DFT results

Q: What does N12 give for a (110) film of Ir2CoZn (about 8 Å thick)?
A: The work function Φ is 4.7 eV.

Q: What does PET-OMat-S+D3(BJ) (machine-learned potential) give for a neutral missing Nb atom in NbSeBr<sub>3</sub> (P2/c) (40-atom cell, from the pure elements)?
A: The formation energy E<sub>f</sub> is 3.8 eV.

Q: What does HSE06 hybrid DFT give for a neutral Sn-on-Au antisite defect in AuSnSb (F-43m) (24-atom cell, from the pure elements) (remark: doubtful: it includes the strain energy of another functional's geometry)?
A: The formation energy E<sub>f</sub> is 1.0 eV.

Q: What does DFT (PBEsol) give for a Cu-for-Ta substitution (7-fold site) in Ta<sub>3</sub>B<sub>4</sub> (Immm) (1 in 15)?
A: The average DOS within approximately ±0.4 eV of the Fermi level is 0.221 states/eV per atom.

Q: What does HSE12 give for Ti<sub>2</sub>Si (I4/mcm)?
A: The average DOS within approximately ±0.4 eV of the Fermi level is 0.309 states/eV per atom.

Task: estimate the DFT-LDA result for a (001)-oriented YNi<sub>4</sub>As<sub>2</sub> surface (P4<sub>2</sub>/mnm) (9.3 Å film).
Answer: calculated band gap E<sub>g</sub> 0.0 eV

Task: estimate the HSE12s result for a (100)-oriented RuNiSi surface (Pnma) (8.2 Å film).
Answer: work function Φ 4.3 eV

Q: What does BEEF-vdW give for N substituting for S (site 1 of 3) in HfSnS3Se (P-1) (1 in 12) (remark: doubtful)?
A: The calculated maximum gap around the Fermi energy is 0.395 eV.

Q: What does r2SCAN meta-GGA give for a (10-10)-oriented In<sub>2</sub>AlAs<sub>3</sub> surface (P-3m1) (16.9 Å film)?
A: The work function Φ is 4.6 eV.

Task: estimate the PET-OMat-S (machine-learned potential) result for ordered In<sub>0.25</sub>Ga<sub>0.75</sub>P<sub>0.75</sub>Sb<sub>0.25</sub> (P3m1) (remark: without LO-TO splitting).
Answer: highest Γ-point phonon frequency 349 1/cm

Task: estimate the optB88-vdW result for a neutral interstitial F atom in NbSi<sub>3</sub>C<sub>4</sub> (Pm) (32-atom cell, from the pure elements) (remark: doubtful: it includes the strain energy of another functional's geometry).
Answer: formation energy E<sub>f</sub> -0.4 eV

Task: estimate the r2SCAN meta-GGA result for the (110) surface of Sc4AgZn (P4/mmm) (4.6 Å film).
Answer: average DOS within approximately ±0.2 eV of the Fermi level 1.026 states/eV per atom

Q: What does r2SCAN meta-GGA give for a (010)-oriented La<sub>2</sub>PtSn<sub>2</sub> surface (C2/m) (9.3 Å film)?
A: The average nearest-neighbor distance is 2.860 Å, the extent of the slab's atomic coordinates along the surface normal is 7.529 Å and the minimum nearest-neighbour distance is 2.623 Å.

Task: estimate the r2SCAN meta-GGA result for a neutral Nb vacancy (site 1 of 5) in Nb14WZn (P4/mmm) (32-atom cell).
Answer: mean outward displacement of first-shell atoms from the defect site -0.077 Å and largest displacement of a host atom 0.077 Å

Q: What does DFT (PBEsol) give for P substituting for N (site 6 of 7) in Nb2Mo6CN7 (P3m1) (14.3% P)?
A: The average DOS within approximately ±0.4 eV of the Fermi level is 0.366 states/eV per atom.

Task: estimate the r2SCAN+SOC result for a neutral Zn interstitial in SrPd<sub>2</sub>Zn (C2/m) (36-atom cell).
Answer: average DOS within approximately ±0.4 eV of the Fermi level 0.326 states/eV per atom